DFT results

Calculations on Os8AlGa in P4/m (1 + 1 superlattice) with r2SCAN+rVV10 yield a density of states N(E) averaged over approximately EF ± 0.4 eV of 0.916 states/eV per atom.
With HSE06, we obtain for AgCu2I2Br2 in Cmm2 (1 + 1 superlattice) (remark: doubtful: the average over energy may be far from the value at the Fermi level itself, and can even change the other way) a density of states N(E) averaged over approximately EF ± 0.4 eV of 0.556 states/eV per atom.
With r2SCAN+rVV10, we obtain for tetragonal LaN2W in #123 a density of states N(E) averaged over approximately EF ± 0.4 eV of 0.316 states/eV per atom.
With TASK, we obtain for tetragonal CoGe3La in #107 a density of states N(E) averaged over approximately EF ± 0.4 eV of 0.338 states/eV per atom.
With v2-sregTM, we obtain for tetragonal Au6NbTaZn4 in #123 (SL with (m, n) = (1, 1)) a density of states N(E) averaged over approximately EF ± 0.4 eV of 0.419 states/eV per atom.
Calculations on monoclinic Ir2V in #12 with r2SCAN+D3(BJ) yield a density of states N(E) averaged over approximately EF ± 0.4 eV of 0.868 states/eV per atom.
Calculations on GeSnC in I41md with AM05 yield a density of states N(E) averaged over approximately EF ± 0.4 eV of 0.343 states/eV per atom.
Calculations on trigonal AgAuIn4 in #164 (SL with (m, n) = (2, 2)) with PBEsol yield a density of states N(E) averaged over approximately EF ± 0.4 eV of 0.340 states/eV per atom.
Calculations on orthorhombic Fe2Mn2NbTa in #44 (SL with (m, n) = (1, 1)) with v2-sregTM yield a density of states N(E) averaged over approximately EF ± 0.4 eV of 1.393 states/eV per atom.
Calculations on orthorhombic CoPtRuV in #47 with LDA yield a density of states N(E) averaged over approximately EF ± 0.4 eV of 0.888 states/eV per atom.
Calculations on CrMnAsP in Pm (1 + 1 superlattice) with optB86b-vdW yield a density of states N(E) averaged over approximately EF ± 0.4 eV of 0.727 states/eV per atom, a spin polarization near the Fermi level of 3.76 % and a max. atomic spin moment ms of 1.958 μ_B.
Calculations on tetragonal BaGa3Ge in #107 with r2SCAN yield a density of states N(E) averaged over approximately EF ± 0.4 eV of 0.260 states/eV per atom.